First-principles data

Formula	Symmetry	Case	Theory	Result
LaYAgAl	F-43m, no. 216	(110) slab, 5.2 Å thick layer	PBEsol	surface energy 0.98 J/m2
Mn3Ni	Fmmm, no. 69	-	HSE12s	density of states within about 0.4 eV of the Fermi level 0.244 states/eV per atom; spin polarisation near the Fermi level -18.28 %; largest spin moment on one atom 3.874 μB